{"compound": "amorphous In-Ga-Zn oxide (In:Ga:Zn = 1:4:1)", "system": "Zn atom (bonded to 5 O; 3.55 Å from the defect) at interstitial H (charge +1; as a hydroxyl; nearest metals Ga at 2.3 Å, Zn at 2.4 Å, Zn at 2.4 Å, Ga at 2.7 Å and Ga at 3.0 Å)", "method": "HSE06 on r2SCAN geometries", "remark": "such values missed their lab check; a learned potential made the glass; the sign means little, as η is near 1", "quadrupole coupling C_Q of ⁶⁷Zn [MHz]": -27.9}
{"compound": "amorphous indium gallium zinc oxide with an atomic ratio of In:Ga:Zn = 5:1:3", "system": "Zn atom (bonded to 4 O; 2.78 Å from the defect) at an O vacancy with one H 3.8 Å away (charge -1; as H on metal; the missing O was bonded to 1 Ga and 2 Zn; the metals nearest to the vacant site are In at 1.6 Å, In at 1.8 Å, Zn at 1.9 Å, Zn at 3.5 Å and In at 3.6 Å)", "method": "r2SCAN", "remark": "such values missed their lab check; a learned potential made the glass; it may ionize in a larger cell; metals trap two of the electrons, and in HSE06 such forms are almost never as stable as charge +1", "quadrupole coupling C_Q of ⁶⁷Zn [MHz]": 25.6, "field-gradient asymmetry η": 0.46}
{"compound": "amorphous ternary oxide containing indium and zinc in a mole ratio of 1 to 1", "system": "Zn atom (bonded to 4 O at 1.96 to 2.00 Å) (the lower in coupling of 2 such), defect-free, quenched sample 6", "method": "HSE06 on r2SCAN geometries", "remark": "such values missed their lab check; a learned potential made the glass", "quadrupole coupling C_Q of ⁶⁷Zn [MHz]": 19.3}
{"compound": "amorphous indium gallium zinc oxide with an atomic ratio of In:Ga:Zn = 1:2:1", "system": "Zn atom (neighbours O at 1.92, 1.93 and 1.94 Å; H at 1.76 Å; nearest metal Zn at 3.12 Å; 1.76 Å from the defect) at an O vacancy holding two H (charge +2; as one H on metal and a hydroxyl; the missing O was bonded to 2 In, 1 Ga and 1 Zn; nearest metals Zn at 2.0 Å, In at 2.2 Å, In at 2.3 Å, Ga at 2.5 Å and In at 3.4 Å)", "method": "HSE06 on r2SCAN geometries", "remark": "such values missed their lab check; a learned potential made the glass", "quadrupole coupling C_Q of ⁶⁷Zn [MHz]": 18.4, "field-gradient asymmetry η": 0.50}
{"compound": "amorphous indium gallium zinc oxide with an atomic ratio of In:Ga:Zn = 1:3:6", "system": "Zn atom (bonded to 3 O; to 4 O without the defect; 2.76 Å from the defect) at an O vacancy (charge +2; the missing O was bonded to 4 Zn; nearest metals Zn at 2.1 Å, Zn at 2.6 Å, Zn at 2.8 Å, Zn at 2.9 Å and Ga at 3.5 Å)", "method": "LAK on r2SCAN geometries", "remark": "such values missed their lab check; a learned potential made the glass", "quadrupole coupling C_Q of ⁶⁷Zn [MHz]": 54.0}
{"compound": "amorphous indium gallium zinc oxide with an atomic ratio of In:Ga:Zn = 1:3:2", "system": "Zn atom (bonded to 5 O; to 4 O without the defect; 2.67 Å from the defect) at interstitial H (charge +1; as a hydroxyl; nearest metals Ga at 2.3 Å, Zn at 2.4 Å, Zn at 2.4 Å, Ga at 2.7 Å and Zn at 2.7 Å)", "method": "LAK on r2SCAN geometries", "remark": "such values missed their lab check; a learned potential made the glass", "quadrupole coupling C_Q of ⁶⁷Zn [MHz]": 12.7}
{"compound": "amorphous ternary oxide containing indium and zinc in a mole ratio of 2 to 1", "system": "Zn atom (bonded to 4 O at 1.96 to 2.06 Å), defect-free, quenched sample 6", "method": "HSE06 on r2SCAN geometries", "remark": "such values missed their lab check; a learned potential made the glass", "quadrupole coupling C_Q of ⁶⁷Zn [MHz]": -15.9}
{"compound": "amorphous ternary oxide containing gallium and zinc in a mole ratio of 1 to 5", "system": "Zn atom (bonded to 4 O; 2.40 Å from the defect) at interstitial H (charge -1; as a hydroxyl; nearest metals Zn at 2.3 Å, Zn at 2.3 Å, Ga at 2.4 Å, Zn at 2.4 Å and Zn at 2.6 Å)", "method": "LAK on r2SCAN geometries", "remark": "such values missed their lab check; a learned potential made the glass; it may ionize in a larger cell; metals trap two of the electrons, and in HSE06 such forms are almost never as stable as charge +1", "quadrupole coupling C_Q of ⁶⁷Zn [MHz]": 15.6}